Simulation summary

Calculations on ThGeN in P21/m with r2SCAN meta-GGA yield a main component Vzz of the EFG tensor at Th of 30.2 ×10²¹ V/m², a thorium electric field gradient (EFG) asymmetry parameter of 0.23, a magnitude of the Th quadrupole coupling constant of 2270 MHz, a highest Th NQR frequency of 674 MHz, a main component Vzz of the EFG tensor at Ge of -3.06 ×10²¹ V/m² and a germanium electric field gradient (EFG) asymmetry parameter of 0.76.
Calculations on Y2ScAs3 (yttrium scandium arsenide) in P-3m1 with r2SCAN meta-GGA yield a volume of 23.3 Å³ per atom.
Calculations on Ba5As4 (barium arsenide) in Cmce with r2SCAN+rVV10 yield a mean net atomic charge of Ba from Bader analysis of 1.27 e and a mean net atomic charge of As from Bader analysis of -1.58 e.
With r2SCAN meta-GGA, we obtain for GaCr2Ti2S8 (gallium chromium titanium sulfide) in Imm2 a volume dependence of the magnetic moment, ∂ln m/∂ln V of 0.38 and a B of 69.4 GPa.
With r2SCAN+rVV10, we obtain for Y3ScSb4 in Cmmm a calculated bandgap energy of 0.00 eV.
With r2SCAN meta-GGA, we obtain for Ni5IrZn6 intermetallic in Cmmm an unscreened Drude plasma frequency ħω_p of 4.98 eV, a minimum unscreened ħω_p over polarizations of 4.79 eV, an energy of the lowest plasmon mode of 14.22 eV, a plasmonic FOM (−Re ε/Im ε) at 633 nm of 0.35, an αs (opaque sample) of 38 % and a T_vis of a 10 nm film of 29 %.
Calculations on YScZn17 intermetallic in R3m with r2SCAN meta-GGA yield a volume-normalized absorption cross section of a small nanosphere in water (400–700 nm) of 8.8 μm²/μm³ and a volume-normalized absorption cross section of a small nanosphere in water (700–1350 nm) of 4.5 μm²/μm³.
Calculations on TmCr4Al8 in I4/mmm with r2SCAN meta-GGA (remark: metallic, and in good metals electrons carry most of the heat) yield a B/G of 1.14, a longitudinal wave velocity of 6.73 km s⁻¹, a transverse sound velocity of 4.28 km s⁻¹, a vm of 4.71 km s⁻¹, a θ_Debye of 556 K and a minimum lattice contribution to the thermal conductivity of 1.3 W/(m·K).
With r2SCAN meta-GGA, we obtain for colusite Cu13Ge3MoS16 a 450 nm reflectance of 25 %, a 550 nm reflectance of 35 %, a 633 nm reflectance of 33 % and a 650 nm reflectance of 33 %.
With r2SCAN meta-GGA, we obtain for BiCuPtSe3 (bismuth copper platinum selenide) in P212121 a shortest Cu–Se bond length of 2.37 angstrom, a shortest Pt–Se bond length of 2.46 angstrom and a shortest Bi–Se bond length of 2.80 angstrom.
With r2SCAN+U, we obtain for FrMnAtO6 in P312 a volume of 18.3 Å³ per atom.
With r2SCAN+rVV10 shifted to the HSE06 gap, we obtain for C7H9CuMo3N5O10 in P21/m a n(0) of 1.96, an electronic part of the relative permittivity (εel) of 3.84, a n(589 nm) of 2.02, a static electronic birefringence of 0.115, a Δn at 589 nm of 0.123 and an Abbe number of 20.
Calculations on Na2HfSnS4 (sodium hafnium tin sulfide) in P2/m with r2SCAN meta-GGA yield a heat of formation of -1.35 eV atom⁻¹.
Calculations on Pd5AuAs (palladium gold arsenide) in P4/mmm with r2SCAN meta-GGA yield an imaginary dielectric function ε2 (interband only) at 3 eV of 13 and an imaginary dielectric function ε2 (interband only) at 5 eV of 5.6.
With r2SCAN meta-GGA, we obtain for Co2Ta11Se8 in Pnnm an electronic density of states N(EF) with SO coupling of 0.44 per eV per atom.
With r2SCAN meta-GGA, we obtain for La3Pt2Cu2Si4 in Immm a n(Cu 3d) per atom summed over filled states of 9.7, an occupied Cu 3d band center relative to the Fermi level of -3.43 eV, a n(Si 3p) per atom summed over filled states of 3.0 and an occupied Si 3p band center relative to the Fermi level of -3.07 eV.
With r2SCAN meta-GGA, we obtain for La3Mg7In2 in R-3m a hyperbolic window width of 0.00 eV and a ⟨ε2^inter⟩ (800–2500 nm) of 44.
With r2SCAN meta-GGA, we obtain for CaRu2P2 (calcium ruthenium phosphide) in I4/mmm a real part of the dielectric constant at a wavelength of 633 nm of 6.8 and an Im(ε) at 633 nm of 16.
With r2SCAN+rVV10 shifted to the HSE06 gap, we obtain for Cs3TiCl7 (cesium titanium chloride) in P4/mbm a n(0) of 1.81, an electronic part of the relative permittivity (εel) of 3.26, a n(589 nm) of 1.87, a static electronic birefringence of 0.001, a Δn at 589 nm of 0.004 and an Abbe number of 14.
With r2SCAN+rVV10, we obtain for C8H18MnN16O6 in P-1 an effective electron mass at 4° to the a* axis of 4.8 m0 and a conduction-band effective mass at 5° to the b direction of 31 m0.
With r2SCAN+rVV10, we obtain for Ba2AuSb2 in C2/m a 450 nm reflectance of 42 %, a 550 nm reflectance of 41 %, a 633 nm reflectance of 44 % and a 650 nm reflectance of 44 %.
With r2SCAN meta-GGA, we obtain for SnO in P212121 a second-order elastic constant C44 of 21.0 GPa, a second-order elastic constant C55 of 8.6 GPa and a second-order elastic constant C66 of 27.9 GPa.
Calculations on C18H20N2NiO4 in P-1 with r2SCAN+rVV10 shifted to the HSE06 gap yield a refractive index at 589 nm for light polarized at 26° to b of 1.57, a refractive index (589 nm, 14° from c) of 1.94 and a refractive index at 589 nm in a direction 37° from the a axis of 2.20.
With r2SCAN meta-GGA, we obtain for Ni2S (nickel sulfide) in C2/c a mean net atomic charge of Ni from Bader analysis of 0.35 e and a mean net atomic charge of S from Bader analysis of -0.69 e.